First-principles data

Task: estimate the HSE06 on r2SCAN geometries result for an H atom (neighbours Ga at 1.62 Å (which has 3 O), Zn at 1.73 Å (3 O); nearest O at 2.69 and 2.69 Å) at an O vacancy holding one H (charge +1; as H on metal; the missing O was bonded to 1 In, 1 Ga and 1 Zn; nearest metals Ga at 1.6 Å, Zn at 2.1 Å, In at 2.5 Å, Zn at 3.0 Å and In at 3.6 Å) in amorphous InGaZnO4 of low density (5.24 g/cm³) (remark: such values missed their lab check, which had only other elements; a learned potential made the glass).
Answer: quadrupole coupling C_Q of ²H 0.086 MHz and field-gradient asymmetry η 0.22

Task: estimate the LAK on r2SCAN geometries result for an H atom (of a hydroxyl; nearest O at 0.976 and 1.86 Å; its O has Ga at 1.83 Å (which has 4 O), Ga at 2.16 Å (4 O)) at an O vacancy holding two H (charge +2; as one H on metal and a hydroxyl; the missing O was bonded to 3 Ga; nearest metals Ga at 2.0 Å, Ga at 2.2 Å, Ga at 2.6 Å, Ga at 3.2 Å and Ga at 3.4 Å) in In-Ga-O in the amorphous phase (In:Ga at. ratio 1:5) (remark: such values missed their lab check, which had only other elements; a learned potential made the glass).
Answer: quadrupole coupling C_Q of ²H 0.255 MHz and field-gradient asymmetry η 0.09